{"compound": "3C-SiC", "system": "Te atom occupying a C lattice site, q = +1, 1 unpaired spin, defect density 1e20 cm⁻³, without phonon-carrier scattering", "method": "r2SCAN + T-matrix and Boltzmann transport", "remark": "this method missed its lab check on dopants that give free carriers; the defect's scattering is probably a little low; leaves out scattering by the defect's spin or reorientation", "avg. phonon-defect relaxation rate 1/τ_def (f = 2 THz) [ns⁻¹]": 2.1, "avg. phonon-defect relaxation rate 1/τ_def (f = 3 THz) [ns⁻¹]": 37, "avg. phonon-defect relaxation rate 1/τ_def (f = 4 THz) [ns⁻¹]": 800, "avg. phonon-defect relaxation rate 1/τ_def (f = 6 THz) [ns⁻¹]": 71, "avg. phonon-defect relaxation rate 1/τ_def (f = 8 THz) [ns⁻¹]": 100, "avg. phonon-defect relaxation rate 1/τ_def (f = 12 THz) [ns⁻¹]": 110}
{"compound": "beta-Ga2O3", "space_group": "C2/m", "system": "N on O's site, threefold (two tetrahedral Ga neighbors) O site, charge +1, N relaxed off the site, no free-carrier scattering, 1e20 defects/cm³", "method": "r2SCAN + T-matrix and Boltzmann transport", "remark": "this method missed its lab check on dopants that give free carriers; the defect's scattering is probably a little low; the longest shear waves are probably too slow", "avg. phonon-defect relaxation rate 1/τ_def (f = 1 THz) [ns⁻¹]": 0.18}
{"compound": "cubic diamond (C)", "system": "substitutional Ce atom, [defect] = 1×10²⁰ cm⁻³, q = +2, ignoring scattering from mobile carriers", "method": "PBEsol (partly with r2SCAN force constants) + T-matrix and Boltzmann transport", "remark": "the same calculation in r2SCAN missed its lab check on dopants that give free carriers; from a small supercell, whose images affect the defect strongly", "avg. phonon-defect relaxation rate 1/τ_def (f = 4 THz) [ns⁻¹]": 37, "avg. phonon-defect relaxation rate 1/τ_def (f = 6 THz) [ns⁻¹]": 190, "avg. phonon-defect relaxation rate 1/τ_def (f = 8 THz) [ns⁻¹]": 240, "avg. phonon-defect relaxation rate 1/τ_def (f = 12 THz) [ns⁻¹]": 75, "avg. phonon-defect relaxation rate 1/τ_def (f = 16 THz) [ns⁻¹]": 160, "avg. phonon-defect relaxation rate 1/τ_def (f = 24 THz) [ns⁻¹]": 170}
{"compound": "GaInZnO4", "space_group": "R3m", "system": "P atom occupying a Ga lattice site, ordered approximant, net defect charge +2 e, 1×10²⁶ defects/m³, e-ph scattering omitted", "method": "r2SCAN + T-matrix and Boltzmann transport", "remark": "this method missed its lab check on dopants that give free carriers; the defect's scattering is probably a little low; the real, disordered material conducts heat much less well", "avg. phonon-defect relaxation rate 1/τ_def (f = 0.5 THz) [ns⁻¹]": 0.019, "avg. phonon-defect relaxation rate 1/τ_def (f = 1 THz) [ns⁻¹]": 0.23, "avg. phonon-defect relaxation rate 1/τ_def (f = 1.5 THz) [ns⁻¹]": 1.0, "avg. phonon-defect relaxation rate 1/τ_def (f = 2 THz) [ns⁻¹]": 3.6, "avg. phonon-defect relaxation rate 1/τ_def (f = 3 THz) [ns⁻¹]": 41, "avg. phonon-defect relaxation rate 1/τ_def (f = 4 THz) [ns⁻¹]": 47}